DFT-HSE06 run on Na3CrSiO4(CO3) [P21/m] finished: magnitude of the largest Cr magnetic moment within atomic spheres = 2.41 Bohr magnetons
DFT-HSE06 run on cubic Cs2NaMoBr6 [Fm-3m] finished: magnitude of the largest Mo magnetic moment within atomic spheres = 2.25 Bohr magnetons